When GeO₄Si in Cmmm, No. 65 (+2% biaxial (001) strain at constant perpendicular cell length) is calculated with PET-MAD-S 1.6 (machine-learned potential), the ΔE vs. the undeformed cell is 10.91 meV/atom and the half-trace of the in-plane stress tensor (compression negative) is 9.580 GPa. We ran r²SCAN on HgSnYb in P6₃mc, No. 186 (+1% (0001) biaxial strain) and found that its ΔE vs. the undeformed cell is 2.070 meV/atom and its half-trace of the in-plane stress tensor (compression negative) is 1.246 GPa.